Simulation summary

crystal, case, functional, result
tmeda adsorbed on Ni/Si-terminated NiSi(010) (axes b < a < c), tmeda: tetramethylethylenediamine, rev-vdW-DF2, shortest bond from adsorbate N to surface Si 2.16 Å; longest C-N bond length within the adsorbate 1.49 Å; C-C bond length within the adsorbate 1.53 Å
NH adsorbed on Si-terminated CoSi2(111) precovered with 5.4 SiCl per nm², 1.12 nm² cell, rev-vdW-DF2, shortest bond from adsorbate N to surface Si 1.89 Å; shortest bond from adsorbate N to surface Co 2.03 Å; N-H bond length within the adsorbate 1.03 Å